Simulation summary

tetrataenite (NiFe), (110) in-plane biaxial strain of +0.5% / DFT-PBEsol / lowest optical phonon at the zone centre (negative if imaginary) 209.1 cm⁻¹
RhPt2Sn (P4/mmm), -1.2% uniaxial strain along [110] / optB88-vdW / density of states within about 0.2 eV of the Fermi level 0.672 states/eV per atom / mean Fermi velocity 2.951 10⁵ m/s
MgPd5Al4 (P4/mmm, no. 123) / hybrid DFT (HSE06) / density of states within about 0.2 eV of the Fermi level 0.296 states/eV per atom
AuZn4 (I4/mmm, no. 139) / PET-MAD-S 1.6 (machine-learned potential) (remark: without LO-TO splitting) / top optical phonon 185 cm⁻¹